DFT results

LaNi$_2$In (P6$_3$/mmc, #194), Y incorporated on the La sublattice, 1 in 8 / HSE12 / electronic DOS in a window of about ±0.4 eV centered on the Fermi energy: 0.475 states/eV per atom
Mn2CoNi (I-4m2), (100) surface, 3.5 Å film / PBEsol / electronic DOS in a window of about ±0.2 eV centered on the Fermi energy: 0.867 states/eV per atom / spin polarization around the Fermi energy: -44.26 % / maximum local spin moment: 3.807 μ_B
RbKHgTe (F$\bar{4}$3m, #216), Sr incorporated on the K sublattice, 1 in 8 / MS-B86bl (remark: doubtful: the moment doesn't fit the electron count, so bands are partly filled on this k-mesh) / total spin moment m$_s$ of the cell: 0.749 μ_B / maximum local spin moment: 0.013 μ_B
Sc2Al3Ge2 (C2/m) / LDA / electronic DOS in a window of about ±0.2 eV centered on the Fermi energy: 0.328 states/eV per atom
LiCaGaF$_6$ (P312, #149) / PET-MAD-S 1.6+D3(BJ) (machine-learned potential) / shear modulus (VRH average): 37.06 GPa / aggregate Young's modulus Y (VRH): 95.03 GPa / C$_{11}$: 120.6 GPa / C$_{12}$: 48.13 GPa / C$_{13}$: 53.72 GPa / C$_{33}$: 102.5 GPa
CsBi$_2$Br$_7$ (P$\bar{1}$, #2), Pb incorporated on the Bi sublattice (site 2 of 2), 1 in 8 / MS0 / total spin moment m$_s$ of the cell: 1.006 μ_B / maximum local spin moment: 0.177 μ_B
(11$\bar{2}$0)-oriented W$_4$C$_3$ surface (R$\bar{3}$m, #166), 7.5 Å film / TM / work function Φ: 4.6 eV
(001)-oriented Ge$_2$Si surface (C2, #5), 12.1 Å film, hydrogen-capped / SG4 / conduction band minimum below the vacuum level: 3.6 eV